Acetylacetone (enol) adsorbed on clean Pt(111) (1.07 nm² cell) was studied in r²SCAN+rVV10 (remark: its electronic state is in doubt), where its shortest distance from the molecule's C to the surface's Pt equals 2.10 Å, its shortest distance from the molecule's O to the surface's Pt equals 2.18 Å, its elongation of the molecule's most stretched C-C bond on adsorption equals 9 % and its net Bader charge of the adsorbed molecule equals -0.05 e.